First-principles data

When orthorhombic AlRu2LaO6 (Pmn2_1) is calculated with WC, the D(E) averaged from about 0.4 eV below to about 0.4 eV above EF is 0.609 states/eV per atom.

When a Sn(Ga) center (site 2 of 3) in orthorhombic Al3Ga4ZnCa2 (C222) (site fraction 1/12) is calculated with HSE, the D(E) averaged from about 0.4 eV below to about 0.4 eV above EF is 0.191 states/eV per atom.

When a Sn(Ti) center in trigonal MnTiTe4 (P-3m1) (site fraction 1/4) is calculated with r²SCAN, the D(E) averaged from about 0.4 eV below to about 0.4 eV above EF is 0.437 states/eV per atom, the spin polarisation near the Fermi level is 32.94 % and the maximum atom-resolved spin moment is 3.711 μB.

We ran DFT-LDA on hexagonal Zn3YMg3 (P6_3/m) and found that its D(E) averaged from about 0.4 eV below to about 0.4 eV above EF is 0.386 states/eV per atom.

We ran HSE on a neutral Al(Ni) center (site 1 of 3) in trigonal Al6Ni3CoRu2 (P3m1) (supercell of 36 atoms) and found that its D(E) averaged from about 0.4 eV below to about 0.4 eV above EF is 0.269 states/eV per atom.

We ran HSE12 on a N(O) center (site 2 of 6) in orthorhombic Ti4La3SrO12 (Pmm2) (site fraction 1/24) and found that its D(E) averaged from about 0.4 eV below to about 0.4 eV above EF is 0.211 states/eV per atom.

When Pd2Pt8Ag (C2/m) is calculated with r²SCAN, the D(E) averaged from about 0.4 eV below to about 0.4 eV above EF is 1.289 states/eV per atom.

When a neutral Si vacancy in La2Ag2SiSn (P3m1) (24-atom cell) is calculated with HSE (remark: doubtful: the cells may differ in a second way, such as a distortion that only some of them made, so their differences needn't come from the stated change), the D(E) averaged from about 0.4 eV below to about 0.4 eV above EF is 0.355 states/eV per atom.

When a neutral I(Cl) center (site 2 of 3) in orthorhombic VCl2I (Amm2) (supercell of 32 atoms) is calculated with r2SCAN+D3(BJ), the D(E) averaged from about 0.4 eV below to about 0.4 eV above EF is 0.382 states/eV per atom, the spin polarisation near the Fermi level is 96.74 %, the total spin moment per cell is 16 μB and the maximum atom-resolved spin moment is 1.886 μB.

We ran GGA-PBEsol on orthorhombic PdTa2 (Fmmm) and found that its D(E) averaged from about 0.4 eV below to about 0.4 eV above EF is 0.761 states/eV per atom.

When a neutral La(i) center in rhombohedral Ga2AgAu4La (R-3m) (supercell of 32 atoms) is calculated with r2SCAN+D3(BJ), the D(E) averaged from about 0.4 eV below to about 0.4 eV above EF is 0.382 states/eV per atom.

We ran rev-vdW-DF2 on an In(Mo) center (site 3 of 3) in monoclinic Mo3TiS5Se3 (Cm) (site fraction 1/6) and found that its D(E) averaged from about 0.4 eV below to about 0.4 eV above EF is 0.339 states/eV per atom.

We ran GGA-PBEsol on an As(Pd) center in tetragonal Pd2Ti (I4/mmm) (site fraction 1/18) and found that its D(E) averaged from about 0.4 eV below to about 0.4 eV above EF is 0.575 states/eV per atom.

When hP12-WB2 (P6_3/mmc) is calculated with N12, the D(E) averaged from about 0.4 eV below to about 0.4 eV above EF is 0.284 states/eV per atom.

When orthorhombic PbCuAu2Te4 (Fmm2) is calculated with r2SCAN+rVV10, the D(E) averaged from about 0.4 eV below to about 0.4 eV above EF is 0.497 states/eV per atom.

When a neutral Va(Cr) center in cubic SnCr4Se8 (F-43m) (supercell of 26 atoms) is calculated with r²SCAN, the D(E) averaged from about 0.4 eV below to about 0.4 eV above EF is 0.240 states/eV per atom, the spin polarisation near the Fermi level is 71.76 %, the total spin moment per cell is 17.94 μB and the maximum atom-resolved spin moment is 3.050 μB.

We ran MS-PBEl on rhombohedral Sn4Au19W (R3) and found that its D(E) averaged from about 0.4 eV below to about 0.4 eV above EF is 0.370 states/eV per atom.

We ran DFT-LDA on a Sn(Ge) center in cubic Ir7Y4Ge6 (Im-3m) (dopant: Sn, 16.7%) and found that its D(E) averaged from about 0.4 eV below to about 0.4 eV above EF is 0.371 states/eV per atom.

We ran GGA-PBEsol on rhombohedral ScBaB2O6 (R-3) and found that its D(E) averaged from about 0.4 eV below to about 0.4 eV above EF is 0.476 states/eV per atom.

We ran BEEF-vdW on a Ge(Si) center in hexagonal Ni3CaSi2 (P6/mmm) (site fraction 1/12) and found that its D(E) averaged from about 0.4 eV below to about 0.4 eV above EF is 0.563 states/eV per atom.

When a neutral Va(Nb) center (site 7 of 7) in orthorhombic W3Nb13 (Amm2) (supercell of 32 atoms) is calculated with HSE, the D(E) averaged from about 0.4 eV below to about 0.4 eV above EF is 0.925 states/eV per atom.

We ran r2SCAN+D3(BJ)-ATM+SOC on BaGaP2O8 (P-3) and found that its D(E) averaged from about 0.4 eV below to about 0.4 eV above EF is 0.654 states/eV per atom.

When a neutral vanadium-on-germanium antisite defect in orthorhombic VTi2Si2Ge (Cmmm) (supercell of 36 atoms) is calculated with HSE, the D(E) averaged from about 0.4 eV below to about 0.4 eV above EF is 0.489 states/eV per atom.

When orthorhombic In3Se2 (Fdd2) is calculated with HISS, the D(E) averaged from about 0.4 eV below to about 0.4 eV above EF is 0.161 states/eV per atom.

We ran r2SCAN+rVV10 on rhombohedral Pd3B2 (R-3c) and found that its D(E) averaged from about 0.4 eV below to about 0.4 eV above EF is 0.178 states/eV per atom.

When CoNi2Cu (I-4m2) is calculated with BEEF-vdW, the D(E) averaged from about 0.4 eV below to about 0.4 eV above EF is 1.151 states/eV per atom, the spin polarisation near the Fermi level is -67.60 % and the maximum atom-resolved spin moment is 1.683 μB.

When a Ti(Sn) center in monoclinic SnCu2Te3 (Cm) (site fraction 1/5) is calculated with r²SCAN, the D(E) averaged from about 0.4 eV below to about 0.4 eV above EF is 0.270 states/eV per atom, the spin polarisation near the Fermi level is 11.60 %, the total spin moment per cell is 0.788 μB and the maximum atom-resolved spin moment is 0.698 μB.

We ran optB88-vdW on a neutral Va(As) center in rhombohedral Sc8As3Te4S (R-3m) (supercell of 32 atoms) and found that its D(E) averaged from about 0.4 eV below to about 0.4 eV above EF is 0.582 states/eV per atom.

When a Zr(Hf) center in tetragonal Hf4SiP (P4/mcc) (site fraction 1/16) is calculated with r2SCAN+D3(BJ)-ATM+SOC, the D(E) averaged from about 0.4 eV below to about 0.4 eV above EF is 0.366 states/eV per atom.

When a neutral In vacancy (12-fold site) in Y3PdIn5 (P31m) (27-atom cell) is calculated with r²SCAN, the D(E) averaged from about 0.4 eV below to about 0.4 eV above EF is 0.367 states/eV per atom.

When tetragonal AlZn4Au3Sr2 (P-4m2) is calculated with AM05, the D(E) averaged from about 0.4 eV below to about 0.4 eV above EF is 0.443 states/eV per atom.

We ran GGA-PBEsol on triclinic La6GeAs3S2 (P-1) and found that its D(E) averaged from about 0.4 eV below to about 0.4 eV above EF is 0.318 states/eV per atom.